formula	system	functional	remark	isotropic ¹⁰³Rh hyperfine coupling a [MHz]	anisotropic ¹⁰³Rh hyperfine constant b (A∥ = a + 2b) [MHz]
zinc-blende silicon carbide	rhodium-for-silicon substitution, 3C polytype, charge 0, spin 1/2, about C3v symmetry, nucleus: Rh with 4 C at 1.99 to 2.03 Å, part of the defect and with the most spin	DFT-HSE06	transition-metal guests' couplings missed their lab check; the orbital term is left out, and may be large	18.1	-21.9